Calculated properties

r2SCAN predicts that a (0 0 1)-oriented orthorhombic potassium metaarsenate surface [P2$_1$2$_1$2$_1$, No. 19] (terminated by O over K, from the bulk band edges) has an electron affinity χ of 2.84 eV.
r2SCAN predicts that a (1 0 0)-oriented orthorhombic BaMg$_2$Ti$_2$O$_7$ surface [Imm2, No. 44] (terminated by BaMg$_2$Ti$_2$O$_7$ over BaMg$_2$Ti$_2$O$_7$, from the bulk band edges) has an electron affinity χ of 2.36 eV.
HSE06 gives the (11-1) surface of Mg2ZrO4 [C2/m] (ending in O over O and Mg, from the bulk band edges) an electron affinity χ of 1.49 eV.
r2SCAN gives the (210) surface of cubic CaTiO3 [Pm-3m] (ending in CaO over TiO2, from the bulk band edges) an electron affinity χ of 2.64 eV.
r2SCAN+rVV10 predicts that the (110) surface of Ca3MgTe4 [P4/mmm] (ending in Ca3MgTe4 over Ca3MgTe4, from the bulk band edges) has an electron affinity χ of 2.85 eV.
r2SCAN predicts that a (1 3 0)-oriented orthorhombic ordered Ba$_{0.25}$Sr$_{0.75}$O surface [Cmmm, No. 65] (terminated by a half-occupied layer of BaSr over O, from the bulk band edges) has an electron affinity χ of -0.35 eV.
HSE06 gives a (11$\bar{2}$0)-oriented trigonal LaMgCuP$_2$ surface [P3m1, No. 156] (terminated by LaMgCuP$_2$ over LaMgCuP$_2$, from the bulk band edges) an electron affinity χ of 2.97 eV.
r2SCAN+rVV10 predicts that a (2 1 0)-oriented cubic Cd$_3$BeSe$_4$ surface [P$\bar{4}$3m, No. 215] (terminated by Se over 2 Cd, from the bulk band edges) has an electron affinity χ of 4.55 eV.